Calculated properties

With r²SCAN, we obtain for the (101) surface of Li4RhH4 in I4/m a surface energy γ of 0.67 J/m². Calculations on the (11-20) surface of Ga5AlSb5As in P3m1 with r2SCAN+rVV10 yield a surface energy γ of 0.62 J/m². Calculations on the AgMgIn2V3O12 (100) surface in No. 15 with GGA-PBEsol yield a surface energy γ of 0.54 J/m². With r²SCAN, we obtain for the Ti7Ta2O7N2 (001) surface in No. 38 a surface energy γ of 2.04 J/m². With r²SCAN, we obtain for the (-121) surface of La5NSe4 in P-1 a surface energy γ of 0.57 J/m². Calculations on the KZnBe3AsTe3 (0001) surface in No. 156 with r²SCAN (remark: may be polar) yield a surface energy γ of 0.50 J/m². Calculations on the V2Mo4N7 (0001) surface in No. 193 with r²SCAN yield a surface energy γ of 2.58 J/m². With r²SCAN, we obtain for the YCu2ScS4 (111) surface in No. 10 a surface energy γ of 0.50 J/m². With r²SCAN, we obtain for the AgZn2GaO4 (110) surface in No. 121 a surface energy γ of 1.10 J/m². Calculations on the hexagonal Laves phase CeOs2 (10-12) surface with r²SCAN yield a surface energy γ of 1.93 J/m². With r²SCAN, we obtain for the LaGa4Ge2 (201) surface in No. 5 a surface energy γ of 0.42 J/m². With r2SCAN+rVV10, we obtain for the FeSbSe (010) surface in No. 14 (without spin polarization) a surface energy γ of 1.24 J/m².